DFT results

At the DFT-r2SCAN level, Fe at the Co position in Al5CoIr4 (P4/mmm) (1 in 4) (remark: doubtful) shows a lattice parameter along the a axis of 2.962 Å, a length of lattice vector c of 14.86 Å, an average of the 8 shortest interatomic distances from the doping site of 2.488 Å and a ΔV_atom/V_atom of 0.134 %. According to r2SCAN+D3(BJ), a 2D sheet of HfS4Sn (P21/m) (2 layers) has an electron affinity (EA) of 5.24 eV. According to DFT-r2SCAN, Zr at the Ti position in Mn2PtTi (P4/mmm) (1 in 8) has a lattice parameter along the a axis of 3.879 Å, a length of lattice vector c of 3.980 Å, an average of the 12 shortest interatomic distances from the doping site of 2.814 Å and a ΔV_atom/V_atom of 1.446 %. According to HISS, a Gd2Te3(001) slab (Pnma) (11.6 Å film) has an ionisation energy of 5.01 eV. According to DFT-r2SCAN, Ru17Zr (C2/m) (middle pair) has a D(E) averaged from about 0.4 eV below to about 0.4 eV above E_F of 0.849 states/eV per atom. At the rev-vdW-DF2 level, Pd at the Nb position in 2H-NbS2 (P63/mmc) (1 in 8) shows a D(E) averaged from about 0.4 eV below to about 0.4 eV above E_F of 0.523 states/eV per atom. At the DFT-r2SCAN level, Co at the Pd position (site 2 of 3) in Hf4Pd3Rh (Pm) (1 in 12) shows a D(E) averaged from about 0.4 eV below to about 0.4 eV above E_F of 0.701 states/eV per atom. According to PET-OMat-S (machine-learned potential), the neutral Ta vacancy (site 2 of 3) in CN3Nb2Ta6 (P2/m) (24-atom cell, from the pure elements) has an E_f of 2.08 eV.